Calculated properties

Q: What does DFT-r2SCAN give for Ni3ZnN [Pm-3m]?
A: The electron-phonon resistivity at 300 K is 58.6 μΩ cm.

Task: estimate the DFT-PBEsol result for PbZr2H [I4/mcm, tetragonal].
Answer: magnetic moment 0.00 μ_B/atom

Measurements on SiO2 (phase not stated) find an electronic permittivity of 2.3 (from n squared).
Task: estimate the DFT-r2SCAN result for SiO2 [Cc, monoclinic].
Answer: high-frequency dielectric constant ε_∞ 2.19

Task: estimate the DFT-r2SCAN result for Zr2Cu2Cd [P4/mbm].
Answer: formation energy from the elements -0.19 eV atom⁻¹

Task: estimate the DFT-r2SCAN result for PtCo2SrO6 [Cmmm, orthorhombic].
Answer: volume 10.6 Å³/atom

Task: estimate the DFT-PBEsol result for NiCaN [P4/mmm, tetragonal] (wavelength: 633, thickness: 10).
Answer: chroma 8, α_sol (flat surface) 52 %, light transmittance τ_v for a 10-nm-thick layer 48 % and energy width of the hyperbolic regime 1.45 eV

Experiment gives HCl (β, Fm-3m) a density of 1.47 g/cm³ (107 K).
Q: What does r²SCAN+rVV10 give for HCl [P6_3/m, hexagonal]?
A: The density is 1.61 g/cm³, the decomposition energy (negative if stable) is 20 meV per atom and the E_coh per atom is 2.44 eV atom⁻¹.

Task: estimate the DFT-r2SCAN result for TiMg2GeO6 [R3, rhombohedral].
Answer: density 4.42 g/cm³, decomposition energy (negative if stable) 30 meV per atom and E_coh per atom 5.67 eV atom⁻¹